DFT results

## B1 mercury telluride
PBE+D3(BJ) results
remark: doubtful: it includes the strain energy of another functional's geometry
E_f: -0.07 eV atom⁻¹
measured: HgTe (cubic, F-43m): formation enthalpy = -32.2 kJ/mol (298 K)

## ScPb2BiO6 (space group Pmm2)
DFT (PBEsol) results
E_f: -1.65 eV atom⁻¹

## In4PAs3 (space group R3m)
DFT (PBEsol) results
E_f: -0.19 eV atom⁻¹

## InAlO3 (space group R3c)
SevenNet-0+D3(BJ) (machine-learned potential) results
E_f: -2.35 eV atom⁻¹